Simulation summary

## 3-atom aluminum cluster supported on bare β-Mo2N(001), lowest total energy among the structures sampled, no cluster-surface reaction
PBEsol results
remark: the same calculation in r2SCAN+rVV10 missed its lab check
binding energy per atom against isolated adatoms (positive if bound): 0.15 eV
energy to detach one atom as an isolated adatom: 0.45 eV
energy per atom relative to the bulk metal: -0.50 eV
binding energy per atom against free atoms (positive if bound): 4.31 eV

## Mo 6-atom cluster supported on TiN(111) with a complete NH layer occupying the next layer of N sites, lowest total energy among the structures sampled, no cluster-surface reaction
r2SCAN+rVV10 results
remark: this method missed its lab check; rests on an intact structure that is metastable against reacting with the surface; an idealized termination
binding energy per atom against isolated adatoms (positive if bound): 0.95 eV
energy to detach one atom as an isolated adatom: 1.21 eV
energy per atom relative to the bulk metal: 2.46 eV
binding energy per atom against free atoms (positive if bound): 3.53 eV
energy to split into adsorbed clusters of 4 and 2 atoms: 1.82 eV
energy to split into adsorbed clusters of 3 and 3 atoms: 2.41 eV

## Au4 cluster adsorbed on the bare (100) surface of distorted cubic TaN, lowest total energy among the structures sampled, no cluster-surface reaction
PBEsol results
remark: the same calculation in r2SCAN+rVV10 missed its lab check; a larger cell may hold a lower, longer shape; a soft, vacancy-free slab, unlike the real crystal
binding energy per atom against isolated adatoms (positive if bound): 0.27 eV
energy to detach one atom as an isolated adatom: 0.37 eV
energy per atom relative to the bulk metal: 0.40 eV
binding energy per atom against free atoms (positive if bound): 3.33 eV
energy to split into adsorbed clusters of 2 and 2 atoms: 0.44 eV

## Ru_6/graphene, lowest total energy among the structures sampled, no cluster-surface reaction
rev-vdW-DF2 results
remark: the same calculation in r2SCAN+rVV10 missed its lab check
binding energy per atom against isolated adatoms (positive if bound): 2.32 eV
energy per atom relative to the bulk metal: 3.01 eV
binding energy per atom against free atoms (positive if bound): 4.15 eV
energy to split into adsorbed clusters of 4 and 2 atoms: 4.78 eV
energy to split into adsorbed clusters of 3 and 3 atoms: 4.79 eV

## a 6-atom Ru cluster on monolayer WSe2, lowest form found, unreacted with the surface
PBEsol results
remark: the same calculation in r2SCAN+rVV10 missed its lab check; its magnetic state differs between methods
binding energy per atom against isolated adatoms (positive if bound): 1.74 eV
energy to detach one atom as an isolated adatom: 2.44 eV
energy per atom relative to the bulk metal: 2.95 eV
binding energy per atom against free atoms (positive if bound): 4.82 eV
energy to split into adsorbed clusters of 3 and 3 atoms: 4.37 eV

## 5-atom Pd cluster adsorbed on Si(111) whose top Si atoms each carry one CH3, lowest total energy among the structures sampled, no cluster-surface reaction
PBEsol results
remark: the same calculation in r2SCAN+rVV10 missed its lab check; may include a change of the surface itself; an atom lies within the surface; includes the cost of raising sunken adatoms to the surface; rests on an intact structure that is metastable against reacting with the surface
binding energy per atom against isolated adatoms (positive if bound): -1.38 eV
energy to detach one atom as an isolated adatom: -0.07 eV

## In_6 on monolayer h-BN, lowest total energy among the structures sampled, no cluster-surface reaction
HSE06+D3(BJ)//r2SCAN+rVV10 results
remark: the same calculation in r2SCAN+rVV10 missed its lab check
binding energy per atom against isolated adatoms (positive if bound): 1.26 eV
binding energy per atom against free atoms (positive if bound): 1.68 eV
energy to split into adsorbed clusters of 4 and 2 atoms: 2.05 eV

## 6-atom Cu nucleus on low-cristobalite SiO2(101) covered with 4.9 NH2 per nm², lowest total energy among the structures sampled, no cluster-surface reaction
r2SCAN+rVV10 results
remark: this method missed its lab check; may include a change of the surface itself; the surface is metastable, as it has a lower form
binding energy per atom against isolated adatoms (positive if bound): 1.44 eV
energy to detach one atom as an isolated adatom: 1.93 eV
energy per atom relative to the bulk metal: 1.63 eV
binding energy per atom against free atoms (positive if bound): 2.50 eV
energy to split into adsorbed clusters of 4 and 2 atoms: 1.54 eV
energy to split into adsorbed clusters of 3 and 3 atoms: 2.13 eV

## Sn cluster of 4 atoms on the hydroxylated α-Al2O3(0001) surface, with 15.3 bridging OH per nm², lowest total energy among the structures sampled, no cluster-surface reaction
PBEsol results
remark: the same calculation in r2SCAN+rVV10 missed its lab check; may include a change of the surface itself
binding energy per atom against isolated adatoms (positive if bound): 1.55 eV
energy to detach one atom as an isolated adatom: 2.99 eV
energy to split into adsorbed clusters of 2 and 2 atoms: 2.46 eV

## Cu_4 cluster on 1L-MoTe2, lowest total energy among the structures sampled, no cluster-surface reaction
r2SCAN+rVV10 results
remark: this method missed its lab check
binding energy per atom against isolated adatoms (positive if bound): 0.61 eV
energy to detach one atom as an isolated adatom: 1.00 eV
energy per atom relative to the bulk metal: 1.77 eV
binding energy per atom against free atoms (positive if bound): 2.37 eV
energy to split into adsorbed clusters of 2 and 2 atoms: 1.37 eV

## Al4 cluster on Al(111), lowest total energy among the structures sampled, no cluster-surface reaction
r2SCAN+rVV10 results
remark: this method missed its lab check
binding energy per atom against isolated adatoms (positive if bound): 0.43 eV
energy to detach one atom as an isolated adatom: 0.62 eV
energy per atom relative to the bulk metal: 0.44 eV
binding energy per atom against free atoms (positive if bound): 3.29 eV
energy to split into adsorbed clusters of 2 and 2 atoms: 0.89 eV

## a 4-atom In cluster on Mo(110), lowest form found, unreacted with the surface
PBEsol results
remark: the same calculation in r2SCAN+rVV10 missed its lab check; a larger cell may hold a lower, longer shape
binding energy per atom against isolated adatoms (positive if bound): 0.21 eV
energy to detach one atom as an isolated adatom: 0.36 eV
binding energy per atom against free atoms (positive if bound): 3.56 eV
energy to split into adsorbed clusters of 2 and 2 atoms: 0.36 eV

## Ag4 cluster on Ag(111), lowest total energy among the structures sampled, no cluster-surface reaction
PBEsol results
remark: the same calculation in r2SCAN+rVV10 missed its lab check
binding energy per atom against isolated adatoms (positive if bound): 0.23 eV
energy to detach one atom as an isolated adatom: 0.47 eV
energy per atom relative to the bulk metal: 0.52 eV
binding energy per atom against free atoms (positive if bound): 2.57 eV
energy to split into adsorbed clusters of 2 and 2 atoms: 0.61 eV

## In_4 cluster on 1L-MoS2, lowest total energy among the structures sampled, no cluster-surface reaction
rev-vdW-DF2 results
remark: the same calculation in r2SCAN+rVV10 missed its lab check; a larger cell may hold a lower, longer shape
binding energy per atom against isolated adatoms (positive if bound): 0.44 eV
energy to detach one atom as an isolated adatom: 1.01 eV
binding energy per atom against free atoms (positive if bound): 1.73 eV
energy to split into adsorbed clusters of 2 and 2 atoms: 1.33 eV

## Rh_3 cluster on the clean α-MoO3(010) surface, lowest total energy among the structures sampled, no cluster-surface reaction
rev-vdW-DF2 results
remark: the same calculation in r2SCAN+rVV10 missed its lab check
binding energy per atom against isolated adatoms (positive if bound): 0.36 eV
energy per atom relative to the bulk metal: 1.99 eV
binding energy per atom against free atoms (positive if bound): 4.12 eV

## a 6-atom Ni cluster on bare ZrN(100), lowest form found, unreacted with the surface
RPBE results
remark: the same calculation in r2SCAN+rVV10 missed its lab check; a much lower form may have been missed; the program warned about an electronic state; a cluster changed between flat and heaped in this method; the flat form isn't level
binding energy per atom against isolated adatoms (positive if bound): 0.70 eV
energy to detach one atom as an isolated adatom: 0.84 eV
energy per atom relative to the bulk metal: 0.69 eV
binding energy per atom against free atoms (positive if bound): 3.45 eV
energy to split into adsorbed clusters of 4 and 2 atoms: 1.12 eV
energy to split into adsorbed clusters of 3 and 3 atoms: 1.63 eV

## Co(0001)-supported Cu6 cluster, lowest total energy among the structures sampled, no cluster-surface reaction
RPBE results
remark: the same calculation in r2SCAN+rVV10 missed its lab check
binding energy per atom against isolated adatoms (positive if bound): 0.30 eV
energy to detach one atom as an isolated adatom: 0.48 eV
energy per atom relative to the bulk metal: 0.22 eV
binding energy per atom against free atoms (positive if bound): 2.82 eV
energy to split into adsorbed clusters of 4 and 2 atoms: 0.77 eV
energy to split into adsorbed clusters of 3 and 3 atoms: 0.78 eV

## Ru_6/IrO2(110) (clean surface), lowest total energy among the structures sampled, no cluster-surface reaction
RPBE results
remark: the same calculation in r2SCAN+rVV10 missed its lab check; may include a change of the surface itself; the thin slab distorts
binding energy per atom against isolated adatoms (positive if bound): 1.43 eV
energy to detach one atom as an isolated adatom: 2.07 eV

## a 4-atom Ag cluster on Ru(0001), lowest form found, unreacted with the surface
PBEsol results
remark: the same calculation in r2SCAN+rVV10 missed its lab check
binding energy per atom against isolated adatoms (positive if bound): 0.15 eV
energy to detach one atom as an isolated adatom: 0.22 eV
energy per atom relative to the bulk metal: -0.01 eV
binding energy per atom against free atoms (positive if bound): 3.10 eV
energy to split into adsorbed clusters of 2 and 2 atoms: 0.34 eV

## Ru_4 cluster on 1L-WS2, lowest total energy among the structures sampled, no cluster-surface reaction
rev-vdW-DF2 results
remark: the same calculation in r2SCAN+rVV10 missed its lab check
binding energy per atom against isolated adatoms (positive if bound): 1.37 eV
energy to detach one atom as an isolated adatom: 2.35 eV
energy per atom relative to the bulk metal: 2.92 eV
binding energy per atom against free atoms (positive if bound): 4.24 eV

## Pt(111)-supported Rh3 cluster, lowest total energy among the structures sampled, no cluster-surface reaction
PBEsol results
remark: the same calculation in r2SCAN+rVV10 missed its lab check
binding energy per atom against isolated adatoms (positive if bound): 0.56 eV
energy to detach one atom as an isolated adatom: 0.96 eV
energy per atom relative to the bulk metal: 1.31 eV
binding energy per atom against free atoms (positive if bound): 5.36 eV

## Ir_5/NiAl(110) (clean surface), lowest total energy among the structures sampled, no cluster-surface reaction
RPBE results
remark: the same calculation in r2SCAN+rVV10 missed its lab check; a larger cell may hold a lower, longer shape; rests on an intact structure that is metastable against reacting with the surface
binding energy per atom against isolated adatoms (positive if bound): 0.52 eV
energy to detach one atom as an isolated adatom: 0.72 eV
energy per atom relative to the bulk metal: 1.06 eV
binding energy per atom against free atoms (positive if bound): 5.47 eV
energy to split into adsorbed clusters of 3 and 2 atoms: 0.88 eV

## a 3-atom W cluster on bare wurtzite ZnO(10-10), lowest form found, unreacted with the surface
rev-vdW-DF2 results
remark: the same calculation in r2SCAN+rVV10 missed its lab check; rests on an intact structure that is metastable against reacting with the surface
binding energy per atom against isolated adatoms (positive if bound): 2.52 eV
energy to detach one atom as an isolated adatom: 3.43 eV
energy per atom relative to the bulk metal: 3.23 eV
binding energy per atom against free atoms (positive if bound): 5.50 eV

## Cu_3/TiC(100) (clean surface), lowest total energy among the structures sampled, no cluster-surface reaction
RPBE results
remark: the same calculation in r2SCAN+rVV10 missed its lab check
binding energy per atom against isolated adatoms (positive if bound): 0.52 eV
energy to detach one atom as an isolated adatom: 0.96 eV
energy per atom relative to the bulk metal: 0.72 eV
binding energy per atom against free atoms (positive if bound): 2.32 eV

## a 4-atom Mo cluster on Cu(100), lowest form found, unreacted with the surface
PBEsol results
remark: the same calculation in r2SCAN+rVV10 missed its lab check
binding energy per atom against isolated adatoms (positive if bound): 2.22 eV
energy to detach one atom as an isolated adatom: 3.23 eV
energy per atom relative to the bulk metal: 1.74 eV
binding energy per atom against free atoms (positive if bound): 5.38 eV
energy to split into adsorbed clusters of 2 and 2 atoms: 2.15 eV

## 5-atom Rh nanocluster on β-Si3N4(10-10) whose surface holds 4.5 NH2 and 4.5 NH per nm², lowest total energy among the structures sampled, no cluster-surface reaction
PBEsol results
remark: the same calculation in r2SCAN+rVV10 missed its lab check; an atom lies within the surface; may include a change of the surface itself
binding energy per atom against isolated adatoms (positive if bound): 1.35 eV
energy to detach one atom as an isolated adatom: 1.77 eV

## 4-atom In cluster on clean W2N(001) in the tetragonal β-Mo2N structure type, lowest total energy among the structures sampled, no cluster-surface reaction
RPBE results
remark: the same calculation in r2SCAN+rVV10 missed its lab check; the surface is metastable, as it has a lower form
binding energy per atom against isolated adatoms (positive if bound): 0.00 eV
energy to detach one atom as an isolated adatom: 0.03 eV
binding energy per atom against free atoms (positive if bound): 2.50 eV
energy to split into adsorbed clusters of 2 and 2 atoms: 0.44 eV